## Mg(OH)2/PtSSe van der Waals heterostructure
r2SCAN+rVV10 with HSE06 band edges results
remark: this method failed a lab check: barrier for holes
valence band step from Mg(OH)2 to PtSSe: -0.241 eV

## Mo0.5W0.5Se2 on SnS2
r2SCAN+rVV10 with HSE06 band edges results
remark: this method failed a lab check: barrier for holes
valence band step from Mo0.5W0.5Se2 to SnS2: -1.91 eV

## MoSeS/WS2 van der Waals heterostructure
r2SCAN+rVV10 with HSE06 band edges results
remark: this method failed a lab check: barrier for holes
valence band step from MoSeS to WS2: 0.447 eV

## Sb2Te3/WS2 van der Waals heterostructure
r2SCAN+rVV10 with HSE06 band edges results
remark: this method failed a lab check: barrier for holes
valence band step from Sb2Te3 to WS2: -0.655 eV

## MgCl2/HgI2 van der Waals heterostructure
r2SCAN+rVV10 with HSE06 band edges results
remark: this method failed a lab check: barrier for holes
valence band step from MgCl2 to HgI2: 2.73 eV

## SnS/Bi2Se3 van der Waals heterostructure
r2SCAN+rVV10 with HSE06 band edges results
remark: unreliable, as it has next to no gap; this method failed a lab check: barrier for holes
valence band step from SnS to Bi2Se3: -0.986 eV

## MoSi2N4 on SnS2
r2SCAN+rVV10 with HSE06 band edges results
remark: this method failed a lab check: barrier for holes
valence band step from MoSi2N4 to SnS2: -1.41 eV

## BiITe/In2Se3-up van der Waals heterostructure
r2SCAN+rVV10 with HSE06 band edges results
remark: this method failed a lab check: barrier for holes
valence band step from BiITe to In2Se3-up: -0.989 eV